| crystal | space group | functional | result |
|---|---|---|---|
| Ga12Sn3Sb6TeS2 | #42 | PBEsol | highest Γ-point phonon frequency of the simulation cell 251.9 cm^-1; formation energy referenced to the Fmm2 phases of Ga4SnSb2Te and Ga4SnSb2S -4.712 meV per atom; VRH Poisson's ratio 0.286; vL (polycrystal) 3.852 km/s; transverse acoustic velocity vT in polycrystalline form 2.108 km/s; θD^el 232.0 K |
| Cs2KLi3Se3O12 | #44 | PBEsol | highest Γ-point phonon frequency of the simulation cell 932.2 cm^-1 |